## B2 Mn1 O6 Ti1 in R-3, neutral lithium in an interstitial position (Li_{i}), 40-atom supercell, elemental reference states
r2SCAN+rVV10 results
remark: doubtful: the run may have ended in a false, metastable or unconverged electronic or spin state
E_f: 0.19 eV

## Ta7Cr in R-3m, neutral B interstitial, 32-atom cell, Cr-rich
r²SCAN results
E_f: -0.58 eV

## C2 Mo1 Si1 Ti2 in P-6m2, neutral titanium self-interstitial (Ti_{i}), 48-atom supercell, elemental reference states
MACE-MPA-0 (machine-learned potential) results
E_f: 0.43 eV

## Al1 In2 N7 Sc4 in C2/m, neutral antisite scandium on the indium sublattice (Sc_{In}), 42-atom supercell, elemental reference states
r²SCAN results
E_f: -4.66 eV

## ordered Ba0.2Ca0.8Te in C2/m, neutral vacant tellurium site (Va_{Te}) (next to 6 Ca), 30-atom supercell, elemental reference states
r²SCAN results
remark: doubtful
E_f: 4.67 eV

## Ba2VN3 in Cmcm, neutral V vacancy, 36-atom cell, from the pure elements
PBEsol results
E_f: 11.71 eV

## Nb1 Te4 Zr1 in P-3m1, neutral antisite tellurium on the niobium sublattice (Te_{Nb}), 24-atom supercell, elemental reference states
r2SCAN+D3(BJ) results
E_f: 2.93 eV

## Ge2 La1 Pt1 in P2_1/m, neutral vacant germanium site (Va_{Ge}) (4-fold site), 32-atom supercell, elemental reference states
MACE-MPA-0 (machine-learned potential) results
E_f: 1.42 eV

## Cu3 Ru1 Zn4 in P4/mmm, neutral antisite ruthenium on the copper sublattice (Ru_{Cu}) (site 3 of 3), 32-atom supercell, elemental reference states
r2SCAN+SOC results
remark: doubtful: it includes the strain energy of another functional's geometry
E_f: 0.55 eV

## Mo1 Ni1 Ru2 in P4/mmm, neutral vacant nickel site (Va_{Ni}), 32-atom supercell, elemental reference states
AM05 results
remark: doubtful: it includes the strain energy of another functional's geometry
E_f: 3.23 eV

## Mg6Ir in Cmcm, neutral Ir vacancy, 42-atom cell, Ir-rich
PET-OMAD-S (machine-learned potential) results
E_f: 1.78 eV

## Pt1 Se1 Te1 in P-3m1, neutral antisite tellurium on the selenium sublattice (Te_{Se}) (site 1 of 2), 36-atom supercell, elemental reference states
rVV10 results
E_f: 0.06 eV

## TiCrIr6 in P-6m2, neutral Cr-on-Ir antisite (site 2 of 2), 24-atom cell, from the pure elements
r2SCAN+rVV10 results
remark: doubtful: it includes the strain energy of another functional's geometry
E_f: 0.26 eV

## Al2 Ca1 Pt3 in P6/mmm, neutral vacant platinum site (Va_{Pt}), 36-atom supercell, elemental reference states
HSE06 results
remark: doubtful: it includes the strain energy of another functional's geometry
E_f: 2.75 eV

## Au3Ag7In2 in P3m1, neutral Ag vacancy (site 5 of 7), 48-atom cell, from the pure elements
r²SCAN results
E_f: 0.75 eV

## S2 Se2 Sn1 Zr1 in Cm, neutral antisite tin on the zirconium sublattice (Sn_{Zr}) (site 2 of 2), 24-atom supercell, elemental reference states
PBEsol results
E_f: 3.13 eV

## Fe2 Ni3 Pt3 in Pmmm, neutral antisite platinum on the iron sublattice (Pt_{Fe}), 32-atom supercell, elemental reference states
PET-OMat-S (machine-learned potential) results
E_f: 0.49 eV

## Ca1 Ga2 Pd4 Y1 in P-6m2, neutral antisite yttrium on the gallium sublattice (Y_{Ga}), 32-atom supercell, elemental reference states
SevenNet-l3i5 (machine-learned potential) results
E_f: 0.48 eV

## As1 Ca1 Pt1 in P-6m2, neutral vacant calcium site (Va_{Ca}), 24-atom supercell, elemental reference states
r²SCAN results
E_f: 4.12 eV

## Hf1 N7 Zr6 in C2/m, neutral antisite hafnium on the zirconium sublattice (Hf_{Zr}) (site 3 of 3), 28-atom supercell, elemental reference states
r²SCAN results
E_f: 0.12 eV

## Ga2 Mg1 Ti1 in P4/mmm, neutral antisite titanium on the gallium sublattice (Ti_{Ga}), 32-atom supercell, elemental reference states
r2SCAN+SOC results
E_f: 0.88 eV

## Cr3 Nb2 Si1 in R-3m, neutral antisite chromium on the niobium sublattice (Cr_{Nb}), 24-atom supercell, elemental reference states
PET-OMat-S (machine-learned potential) results
E_f: 1.22 eV

## La8 P3 Sb1 Te4 in R-3m, neutral vacant lanthanum site (Va_{La}) (next to 2 P, 1 Sb and 3 Te), 32-atom supercell, elemental reference states
vdW-DF-cx results
remark: doubtful: it includes the strain energy of another functional's geometry
E_f: 3.62 eV

## K1 P1 Se5 Ti1 in P-1, neutral potassium self-interstitial (K_{i}), 32-atom supercell, elemental reference states
HSE06 results
E_f: -1.69 eV